DFT results

[DFT-PBEsol] In4P3As, (11-20) film, about 10 Å thick ({110} on the underlying cubic axes), with Sb for the outermost As: electron affinity χ = 4.13 eV
[HISS] Ca5VO6 in No. 12, Vac_Ca^{0} (site 2 of 3), 36-atom cell (remark: not the ground state): calculated gap between the highest occupied and lowest unoccupied levels = 3.584 eV, M_tot per cell = 7 Bohr magnetons, largest on-site spin moment = 2.502 Bohr magnetons
[MS1] Ta3WTi2C6 in No. 2, V_Ta^{0} (site 2 of 2), 24-atom cell: density of states N(E) averaged over approximately EF ± 0.4 eV = 0.260 states/eV per atom
[hybrid DFT (HSE06)] GeSi3 in No. 6, V_Si^{0} (site 11 of 12), 32-atom cell (remark: doubtful): M_tot per cell = 0.250 Bohr magnetons, largest on-site spin moment = 0.071 Bohr magnetons
[TASK] CrAl in No. 74, (110) face, 8.6 Å film (remark: doubtful): electron work function = 4.25 eV
[MS-B86bl] Fe3Co2Ni7 in No. 6, Ag_Ni (site 3 of 4), 1 in 14 (remark: doubtful: it includes the strain energy of another functional's geometry): ΔE_sub = 1.42 eV
[DFT (r2SCAN)] Ge2SSe, sheet: electron affinity χ = 3.20 eV
[hybrid DFT (HSE06)] ScCuSe2 in No. 12: calculated band gap = 1.63 eV
[DFT-PBEsol] plutonium oxybromide in No. 129, (100) face, 8.1 Å film (remark: doubtful): electron work function = 3.66 eV
[hybrid DFT (HSE06)] Y2TaNbO8 in No. 8, Mo_Ta, 1 in 4: calculated maximum gap around the Fermi energy = 2.197 eV, calculated gap between the highest occupied and lowest unoccupied levels = 2.066 eV, M_tot per cell = 1 Bohr magnetons
[DFT (r2SCAN)] Heusler Co2FeSi, Pb_Fe, 1 in 8 (remark: doubtful): spin polarization near EF = -7.63 %
[DFT-PBEsol] TiCo3Al2 in Cmmm, neutral Al vacancy (site 2 of 3), 36-atom cell: density of states N(E) averaged over approximately EF ± 0.4 eV = 0.608 states/eV per atom, largest on-site spin moment = 0.000 Bohr magnetons, spin polarization near EF = 1.89 %